{"compound": "BiSbBr6", "space_group": "C2", "method": "r²SCAN+rVV10 shifted to the HSE06 gap", "photon energy hν at the 1 per micron onset of direct absorption [eV]": 3.05, "calculated E_onset − Eg [eV]": 0.08, "photon energy hν at the 10 per micron onset of direct absorption [eV]": 3.49, "α_direct at λ = 589 nm [per μm]": 0.00, "ideal solar cell efficiency for a 0.5 μm thick absorber with direct absorption only [%]": 4.0}
{"compound": "CsCuC2", "space_group": "P42/mmc, no. 131", "method": "r²SCAN shifted to the HSE06 gap", "photon energy hν at the 1 per micron onset of direct absorption [eV]": 2.92, "calculated E_onset − Eg [eV]": 0.10, "photon energy hν at the 10 per micron onset of direct absorption [eV]": 3.28, "α_direct at λ = 589 nm [per μm]": 0.00, "ideal solar cell efficiency for a 0.5 μm thick absorber with direct absorption only [%]": 5.3}
{"compound": "14H-SiC", "space_group": "P3m1", "method": "r²SCAN shifted to the HSE06 gap", "photon energy hν at the 1 per micron onset of direct absorption [eV]": 4.41, "calculated E_onset − Eg [eV]": 1.72, "photon energy hν at the 10 per micron onset of direct absorption [eV]": 5.66, "α_direct at λ = 589 nm [per μm]": 0.00, "ideal solar cell efficiency for a 0.5 μm thick absorber with direct absorption only [%]": 0.0}
{"compound": "LiGa(NH2)4", "space_group": "P21, no. 4", "method": "r²SCAN+rVV10 shifted to the HSE06 gap", "photon energy hν at the 1 per micron onset of direct absorption [eV]": 4.67, "calculated E_onset − Eg [eV]": 0.07, "photon energy hν at the 10 per micron onset of direct absorption [eV]": 6.15, "α_direct at λ = 589 nm [per μm]": 0.00, "ideal solar cell efficiency for a 0.5 μm thick absorber with direct absorption only [%]": 0.0}
{"compound": "RbAgLaCl5", "space_group": "C2/c, no. 15", "method": "r²SCAN+rVV10 shifted to the HSE06 gap", "photon energy hν at the 1 per micron onset of direct absorption [eV]": 5.05, "calculated E_onset − Eg [eV]": 0.08, "photon energy hν at the 10 per micron onset of direct absorption [eV]": 5.29, "α_direct at λ = 589 nm [per μm]": 0.00, "ideal solar cell efficiency for a 0.5 μm thick absorber with direct absorption only [%]": 0.0}
{"compound": "C16H15NOS", "space_group": "Cc, no. 9", "method": "r²SCAN+rVV10 shifted to the HSE06 gap", "photon energy hν at the 1 per micron onset of direct absorption [eV]": 4.69, "calculated E_onset − Eg [eV]": 0.07, "photon energy hν at the 10 per micron onset of direct absorption [eV]": 4.88, "α_direct at λ = 589 nm [per μm]": 0.00, "ideal solar cell efficiency for a 0.5 μm thick absorber with direct absorption only [%]": 0.0}
{"compound": "BaLuSi4N7", "space_group": "P63mc, no. 186", "method": "r²SCAN shifted to the HSE06 gap", "photon energy hν at the 1 per micron onset of direct absorption [eV]": 4.62, "calculated E_onset − Eg [eV]": 0.36, "photon energy hν at the 10 per micron onset of direct absorption [eV]": 5.27, "α_direct at λ = 589 nm [per μm]": 0.00, "ideal solar cell efficiency for a 0.5 μm thick absorber with direct absorption only [%]": 0.0}
{"compound": "CaMnOSe", "space_group": "Cmc21, no. 36", "method": "r²SCAN shifted to the HSE06 gap", "photon energy hν at the 1 per micron onset of direct absorption [eV]": 3.36, "calculated E_onset − Eg [eV]": 0.11, "photon energy hν at the 10 per micron onset of direct absorption [eV]": 3.61, "α_direct at λ = 589 nm [per μm]": 0.00, "ideal solar cell efficiency for a 0.5 μm thick absorber with direct absorption only [%]": 2.0}
{"compound": "C11H6O4", "space_group": "P-1, no. 2", "method": "r²SCAN+rVV10 shifted to the HSE06 gap", "photon energy hν at the 1 per micron onset of direct absorption [eV]": 3.87, "calculated E_onset − Eg [eV]": 0.03, "photon energy hν at the 10 per micron onset of direct absorption [eV]": 3.88, "α_direct at λ = 589 nm [per μm]": 0.00, "ideal solar cell efficiency for a 0.5 μm thick absorber with direct absorption only [%]": 0.1}
{"compound": "RaMg2RuH8", "space_group": "P42/mmc, no. 131", "method": "r²SCAN shifted to the HSE06 gap", "photon energy hν at the 1 per micron onset of direct absorption [eV]": 4.08, "calculated E_onset − Eg [eV]": 0.83, "photon energy hν at the 10 per micron onset of direct absorption [eV]": 5.20, "α_direct at λ = 589 nm [per μm]": 0.00, "ideal solar cell efficiency for a 0.5 μm thick absorber with direct absorption only [%]": 0.4}
{"compound": "NaTlNpCl5", "space_group": "C2/c", "method": "r²SCAN+rVV10 shifted to the HSE06 gap", "photon energy hν at the 1 per micron onset of direct absorption [eV]": 3.84, "calculated E_onset − Eg [eV]": 0.27, "photon energy hν at the 10 per micron onset of direct absorption [eV]": 5.06, "α_direct at λ = 589 nm [per μm]": 0.00, "ideal solar cell efficiency for a 0.5 μm thick absorber with direct absorption only [%]": 0.3}
{"compound": "Mg14NiMnO16", "space_group": "P4/mmm, no. 123", "method": "r²SCAN+U shifted to the HSE06 gap", "photon energy hν at the 1 per micron onset of direct absorption [eV]": 4.27, "calculated E_onset − Eg [eV]": 0.33, "photon energy hν at the 10 per micron onset of direct absorption [eV]": 5.70, "α_direct at λ = 589 nm [per μm]": 0.00, "ideal solar cell efficiency for a 0.5 μm thick absorber with direct absorption only [%]": 0.0}
{"compound": "PtC4O2N2H10Cl2", "space_group": "P-1", "method": "r²SCAN+rVV10 shifted to the HSE06 gap", "photon energy hν at the 1 per micron onset of direct absorption [eV]": 4.60, "calculated E_onset − Eg [eV]": 0.32, "photon energy hν at the 10 per micron onset of direct absorption [eV]": 5.11, "α_direct at λ = 589 nm [per μm]": 0.00, "ideal solar cell efficiency for a 0.5 μm thick absorber with direct absorption only [%]": 0.0}
{"compound": "SrMgNiF6", "space_group": "P-31c, no. 163", "method": "r²SCAN+U shifted to the HSE06 gap", "photon energy hν at the 1 per micron onset of direct absorption [eV]": 6.69, "calculated E_onset − Eg [eV]": 0.05, "photon energy hν at the 10 per micron onset of direct absorption [eV]": 8.28, "α_direct at λ = 589 nm [per μm]": 0.00, "ideal solar cell efficiency for a 0.5 μm thick absorber with direct absorption only [%]": 0.0}
{"compound": "Cs2Ag2GeS4", "space_group": "Fddd, no. 70", "method": "r²SCAN+rVV10 shifted to the HSE06 gap", "photon energy hν at the 1 per micron onset of direct absorption [eV]": 3.58, "calculated E_onset − Eg [eV]": 0.50, "photon energy hν at the 10 per micron onset of direct absorption [eV]": 3.92, "α_direct at λ = 589 nm [per μm]": 0.00, "ideal solar cell efficiency for a 0.5 μm thick absorber with direct absorption only [%]": 0.9}
{"compound": "Ba3Al2ZrO8", "space_group": "P-3m1, no. 164", "method": "r²SCAN shifted to the HSE06 gap", "photon energy hν at the 1 per micron onset of direct absorption [eV]": 5.28, "calculated E_onset − Eg [eV]": 0.09, "photon energy hν at the 10 per micron onset of direct absorption [eV]": 6.12, "α_direct at λ = 589 nm [per μm]": 0.00, "ideal solar cell efficiency for a 0.5 μm thick absorber with direct absorption only [%]": 0.0}
{"compound": "K2NaPmBr6", "space_group": "P21/c", "method": "r²SCAN+rVV10 shifted to the HSE06 gap", "remark": "4f levels left out", "photon energy hν at the 1 per micron onset of direct absorption [eV]": 5.62, "calculated E_onset − Eg [eV]": 0.05, "photon energy hν at the 10 per micron onset of direct absorption [eV]": 5.71, "α_direct at λ = 589 nm [per μm]": 0.00, "ideal solar cell efficiency for a 0.5 μm thick absorber with direct absorption only [%]": 0.0}
{"compound": "C6H6BrNO2", "space_group": "P21/c, no. 14", "method": "r²SCAN+rVV10 shifted to the HSE06 gap", "photon energy hν at the 1 per micron onset of direct absorption [eV]": 3.37, "calculated E_onset − Eg [eV]": 0.03, "photon energy hν at the 10 per micron onset of direct absorption [eV]": 3.76, "α_direct at λ = 589 nm [per μm]": 0.00, "ideal solar cell efficiency for a 0.5 μm thick absorber with direct absorption only [%]": 1.9}
{"compound": "caesium permanganate (CsMnO4)", "space_group": "Pnma, no. 62", "method": "r²SCAN shifted to the HSE06 gap", "photon energy hν at the 1 per micron onset of direct absorption [eV]": 3.54, "calculated E_onset − Eg [eV]": 0.03, "photon energy hν at the 10 per micron onset of direct absorption [eV]": 3.58, "α_direct at λ = 589 nm [per μm]": 0.00, "ideal solar cell efficiency for a 0.5 μm thick absorber with direct absorption only [%]": 1.1}
{"compound": "Ba5Fe3F19", "space_group": "I4/m", "method": "r²SCAN+U shifted to the HSE06 gap", "photon energy hν at the 1 per micron onset of direct absorption [eV]": 5.64, "calculated E_onset − Eg [eV]": 0.92, "photon energy hν at the 10 per micron onset of direct absorption [eV]": 6.62, "α_direct at λ = 589 nm [per μm]": 0.00, "ideal solar cell efficiency for a 0.5 μm thick absorber with direct absorption only [%]": 0.0}
{"compound": "Li2GeSeS2", "space_group": "Cmc21, no. 36", "method": "r²SCAN shifted to the HSE06 gap", "photon energy hν at the 1 per micron onset of direct absorption [eV]": 3.66, "calculated E_onset − Eg [eV]": 0.44, "photon energy hν at the 10 per micron onset of direct absorption [eV]": 3.85, "α_direct at λ = 589 nm [per μm]": 0.00, "ideal solar cell efficiency for a 0.5 μm thick absorber with direct absorption only [%]": 0.8}
{"compound": "BaZr(PO4)2", "space_group": "P-3m1, no. 164", "method": "r²SCAN shifted to the HSE06 gap", "photon energy hν at the 1 per micron onset of direct absorption [eV]": 5.76, "calculated E_onset − Eg [eV]": 0.08, "photon energy hν at the 10 per micron onset of direct absorption [eV]": 6.24, "α_direct at λ = 589 nm [per μm]": 0.00, "ideal solar cell efficiency for a 0.5 μm thick absorber with direct absorption only [%]": 0.0}
{"compound": "NiPt(BO3)2", "space_group": "R-3, no. 148", "method": "r²SCAN+U shifted to the HSE06 gap", "photon energy hν at the 1 per micron onset of direct absorption [eV]": 4.03, "calculated E_onset − Eg [eV]": 0.13, "photon energy hν at the 10 per micron onset of direct absorption [eV]": 4.25, "α_direct at λ = 589 nm [per μm]": 0.00, "ideal solar cell efficiency for a 0.5 μm thick absorber with direct absorption only [%]": 0.0}
{"compound": "ZnIn2CrF6", "space_group": "I4/mmm, no. 139", "method": "r²SCAN+U shifted to the HSE06 gap", "photon energy hν at the 1 per micron onset of direct absorption [eV]": 3.10, "calculated E_onset − Eg [eV]": 0.50, "photon energy hν at the 10 per micron onset of direct absorption [eV]": 4.43, "α_direct at λ = 589 nm [per μm]": 0.00, "ideal solar cell efficiency for a 0.5 μm thick absorber with direct absorption only [%]": 2.7}